Computed values

SiH3F* on Si-terminated TiSi2(021) (C49 phase, cell with a < c < b) by rev-vdW-DF2 => minimum Si(ads)-Si(surf) bond distance 2.89 angstrom, shortest Si–Ti bond length between adsorbate and surface 3.15 angstrom, shortest H–Ti bond length between adsorbate and surface 1.91 angstrom, F-Si bond length of the adsorbed species 1.63 angstrom, longest Si-H bond length in the adsorbate 1.54 angstrom
atomic Si adsorbed on Mo/Si-terminated tetragonal MoSi2(110) by rev-vdW-DF2 => minimum Si(ads)-Si(surf) bond distance 2.28 angstrom, shortest Si–Mo bond length between adsorbate and surface 2.83 angstrom